Computed values

crystal  space group  method  near-Fermi-level density of states (DOS, window half-width ≈ 0.4 eV) [states/eV per atom]
LaCu10In  Pmmm  DFT (PBEsol)  0.406